Calculations on the reaction O-H* + SiHCl3 → O-SiCl3* + H2 on a-SiO2 (4.1 OH/nm²) (1.45 nm² periodic slab, gas held at 10 Pa) with transition-state theory on rev-vdW-DF2//r2SCAN+rVV10 (remark: this method missed its lab check on sticking probabilities; one patch of a glass that a learned potential made; the slab has a lower form; with estimated vibrations) yield a base-10 logarithm of the per-site net rate in s⁻¹ at 150 °C, assuming no competing reactions of -9.6, a base-10 logarithm of the per-site net rate in s⁻¹ at 250 °C, assuming no competing reactions of -8.1, a base-10 logarithm of the per-site net rate in s⁻¹ at 350 °C, assuming no competing reactions of -7.1 and a base-10 logarithm of the per-site net rate in s⁻¹ at 450 °C, assuming no competing reactions of -6.3.